DFT results

* amorphous In-Ga-Zn oxide (In:Ga:Zn = 1:2:1), O atom (bonded to 2 Ga and 1 Zn; 2.71 Å from the defect) at an O vacancy (charge 0; the missing O was bonded to 3 Ga; nearest metals Ga at 1.6 Å, Ga at 1.6 Å, Ga at 2.4 Å, Ga at 3.2 Å and Zn at 3.4 Å): r²SCAN (remark: such values missed their lab check; a learned potential made the glass) ¹⁷O quadrupolar coupling constant C_Q 5.55 MHz, quadrupolar asymmetry 0.60
* pristine Mo(110), C atom (bonded to H and 2 C, and to 3 Mo of the surface) of intact adsorbed CoCp2, coverage 0.89 per nm²: PBEsol ΔSCF on r2SCAN+rVV10 geometries (remark: not checked against measurements; partly dissociated, with a bond stretched by over 18%) C 1s CLS relative to C coordinated to 4 H in an isolated CH4 molecule, with the pre-adsorption surface work function added -1.54 eV
* Mn diffusion along the Cu(111)/Ti-terminated TiN(111) coincidence interface, matched at 4:3 surface cells, rotated by 30°, TiN strained by -2.4% and -2.4%: GGA-PBEsol (remark: the same calculation in r2SCAN missed its lab check; an idealized interface) activation enthalpy of diffusion in the [-101] direction, including any defect formation enthalpy 1.74 eV, activation enthalpy of diffusion in the [1-21] direction, including any defect formation enthalpy 1.74 eV
* gas-phase dissociative ionization e⁻ + TiCpMe3 → TiCpMe2 + CH3⁺ + 2 e⁻: B2GP-PLYP-D3(BJ)//ωB97X-D3(BJ) (remark: not checked against measurements) 0 K thermochemical limit for the reaction 12.24 eV
* amorphous Al2O3 with 7.2 OH per nm², WOCl4 adsorbed, 1.11 nm² cell: optB88-vdW//r2SCAN+rVV10 (remark: not checked against measurements; includes a surface proton's move; one patch of a glass that a learned potential made; the slab has a lower form) adsorption energy for molecular (undissociated) adsorption, negative if favourable -1.69 eV
* marcasite-type NiAs2, r2SCAN structure, axes c < a < b: PBEsol + Boltzmann transport with a constant mean free path (remark: not checked against measurements) three-axis-averaged transverse orbital Δρ/ρ(0) at Bℓ = 100 T nm (ℓ the mean free path) 0.98 %, three-axis-averaged transverse orbital Δρ/ρ(0) at Bℓ = 1000 T nm (ℓ the mean free path) 35 %, orbital contribution to the longitudinal magnetoresistance at Bλ = 100 T nm, averaged over x, y and z 0.52 %, orbital contribution to the longitudinal magnetoresistance at Bλ = 1000 T nm, averaged over x, y and z 16 %
* wurtzite GaN (P63mc), Cu on Ga's site, charge +1, spin 3/2, about C3v symmetry, nucleus: Ga with 4 N at 1.94 to 1.95 Å, 5.51 Å from the atom with the most spin, mean of 3 alike: PBEsol on HSE06 geometries ⁶⁹Ga nuclear quadrupole coupling eQV_zz/h -1.21 MHz, atomic spin population (Voronoi partitioning) -0.001 electrons
* Heusler Ni2CuSb, r2SCAN structure: LAK (remark: the lattice has imaginary phonons at 295 K in one or more functionals) ρ₀λ product (constant mean free path approximation) 7.58 ×10⁻¹⁶ Ω m²
* Cu monomer on Ta(110) with a quarter of the first-layer atoms replaced by Zn: transition-state theory on r2SCAN+rVV10 (remark: not checked against measurements; the added element's arrangement is assumed) hopping rate per path in the easiest direction at 25 °C 6700 s⁻¹, hopping rate per path in the easiest direction at 100 °C 370000 s⁻¹, hopping rate per path in the easiest direction at 250 °C 3.5e+07 s⁻¹, hopping rate per path in the easiest direction at 400 °C 4.3e+08 s⁻¹
* Ru(0001), with a quarter layer of O in hcp hollows (2×2), reaction H2O → OH* + H* (dissociative adsorption), 1.01 nm² cell: r2SCAN+rVV10 (remark: not checked against measurements) precursor-state adsorption energy before reaction (negative = bound) -1.01 eV, reaction energy from separated reactants to product -0.24 eV, reaction energy ΔE, separated reactants → product, at the most favorable site found -0.74 eV
* the aqueous cleavage of the Si-O bond of Si(OH)3-OSO2OH (a cluster model of SiO2 in sulfuric acid) by OH⁻, 3 further explicit waters, etchant at 1 mol/L, associative path: PBE0-D3(BJ)/SMD//B3LYP-D4 (remark: this method missed its lab check) ΔG‡ at 25 °C (maximum rise in G from the reactants or any prior minimum) 44.4 kJ/mol, log10 of the Eyring rate constant per bond (s⁻¹) at 25 °C and 1 M etchant 5.0
* gas-phase dissociative electron attachment e⁻ + Mo(MeCp)(NO) → Mo(NO) + MeCp⁻: PBE0-D3(BJ)//ωB97X-D3(BJ) (remark: not checked against measurements; a ground state's spin is unsure) 0 K thermochemical limit for the reaction 1.92 eV